r2SCAN+rVV10 gives the reaction Si2H6(g) + H* → Si2H5* + H2(g) (exchange with a surface group; the molecule's Si atom gives one of its own H atoms to the leaving group, and takes the surface's) at a surface Ge atom on hydrogen-covered germanium (001) 2×1 surface (2.56 nm² surface cell) a bond distance of the new Si-Ge bond in the product state of 2.39 Å and a bond distance of the new Si-H bond in the product state of 1.49 Å.